Calculated properties

Within detailed balance with unit sticking on rev-vdW-DF2, atomic F adsorbed on Si-terminated hexagonal MoSi2(10-11) (remark: this method missed its lab check on binding energies) is found to have a log10 k_des (s⁻¹) at 200 °C of -39.4, a log10 k_des (s⁻¹) at 300 °C of -30.0 and a log10 k_des (s⁻¹) at 400 °C of -23.4.
Within detailed balance with unit sticking on optB88-vdW//rev-vdW-DF2, SiH3N(C(CH3)(NCH3))(CH3) adsorbed on Ni/Si-terminated NiSi(010) (axes b < a < c) (remark: the same calculation in rev-vdW-DF2 missed its lab check on binding energies) is found to have a log10 k_des (s⁻¹) at 200 °C of -0.1, a log10 k_des (s⁻¹) at 300 °C of 3.5 and a log10 k_des (s⁻¹) at 400 °C of 6.0.
CH3NH2 adsorbed on Si-terminated ZrSi2(021) (axes c < a < b) was studied in detailed balance with unit sticking on optB88-vdW//rev-vdW-DF2 (remark: the same calculation in rev-vdW-DF2 missed its lab check on binding energies), where its log10 k_des (s⁻¹) at 200 °C equals 6.0, its log10 k_des (s⁻¹) at 300 °C equals 7.8 and its log10 k_des (s⁻¹) at 400 °C equals 9.1.
Within detailed balance with unit sticking on r2SCAN+rVV10//rev-vdW-DF2, adsorbed C₂H₂ on Co(0001) (remark: the same calculation in rev-vdW-DF2 missed its lab check on binding energies) is found to have a log10 k_des (s⁻¹) at 200 °C of -15.9, a log10 k_des (s⁻¹) at 300 °C of -10.2 and a log10 k_des (s⁻¹) at 400 °C of -6.2.
the C(CH₂CH₃)CH₂CH₂CH₂CH₂CH ring adsorbed on Ru(0001) was studied in detailed balance with unit sticking on optB88-vdW//rev-vdW-DF2 (remark: the same calculation in rev-vdW-DF2 missed its lab check on binding energies), where its log10 k_des (s⁻¹) at 200 °C equals 2.3, its log10 k_des (s⁻¹) at 300 °C equals 5.0 and its log10 k_des (s⁻¹) at 400 °C equals 6.9.
Within detailed balance with unit sticking on rev-vdW-DF2, atomic Cl adsorbed on Sc/Si-terminated ScSi(010) (axes c < a < b) (remark: this method missed its lab check on binding energies; the program warned about an electronic state) is found to have a log10 k_des (s⁻¹) at 200 °C of -36.9, a log10 k_des (s⁻¹) at 300 °C of -28.0 and a log10 k_des (s⁻¹) at 400 °C of -21.7.
CH3Cl adsorbed on Si/Ti-terminated C54-TiSi2(131) (axes a < b < c) was studied in detailed balance with unit sticking on RPBE//rev-vdW-DF2 (remark: the same calculation in rev-vdW-DF2 missed its lab check on binding energies), where its log10 k_des (s⁻¹) at 200 °C equals 12.0, its log10 k_des (s⁻¹) at 300 °C equals 12.5 and its log10 k_des (s⁻¹) at 400 °C equals 12.8.
Within detailed balance with unit sticking on optB88-vdW//rev-vdW-DF2, surface-bound SiHBr₃ on silicon-terminated TaSi₂(101̄2) (remark: the same calculation in rev-vdW-DF2 missed its lab check on binding energies) is found to have a log10 k_des (s⁻¹) at 200 °C of 10.9, a log10 k_des (s⁻¹) at 300 °C of 11.8 and a log10 k_des (s⁻¹) at 400 °C of 12.4.
Within detailed balance with unit sticking on RPBE//rev-vdW-DF2, adsorbed AlCl₃ on W(110) (remark: the same calculation in rev-vdW-DF2 missed its lab check on binding energies; some starts fell apart, so it may be short-lived) is found to have a log10 k_des (s⁻¹) at 200 °C of 1.9, a log10 k_des (s⁻¹) at 300 °C of 4.3 and a log10 k_des (s⁻¹) at 400 °C of 6.0.
SiH₂I₂ adspecies on the Si termination of tetragonal WSi₂(112) was studied in detailed balance with unit sticking on r2SCAN+rVV10//rev-vdW-DF2 (remark: the same calculation in rev-vdW-DF2 missed its lab check on binding energies), where its log10 k_des (s⁻¹) at 200 °C equals 10.4, its log10 k_des (s⁻¹) at 300 °C equals 11.4 and its log10 k_des (s⁻¹) at 400 °C equals 12.1.
Within detailed balance with unit sticking on rev-vdW-DF2, CH3OH adsorbed on Mo(110) (remark: this method missed its lab check on binding energies) is found to have a log10 k_des (s⁻¹) at 200 °C of 7.7, a log10 k_des (s⁻¹) at 300 °C of 9.1 and a log10 k_des (s⁻¹) at 400 °C of 10.0.
surface-bound F atom on Si-terminated NbSi₂(101̄2) was studied in detailed balance with unit sticking on rev-vdW-DF2 (remark: this method missed its lab check on binding energies), where its log10 k_des (s⁻¹) at 200 °C equals -39.6, its log10 k_des (s⁻¹) at 300 °C equals -30.1 and its log10 k_des (s⁻¹) at 400 °C equals -23.5.